Within r²SCAN+rVV10, 3L MoSe2 (AbA CaC AbA) (stacking order: bottom → top, anions: uppercase, applied field: D/ε0 out of plane, positive direction: up, geometry: fixed, step: top vacuum − bottom vacuum, bare field drop: excluded) (remark: not checked against measurements) is found to have an electrostatic potential step at 2 V/nm of 3348.9 mV.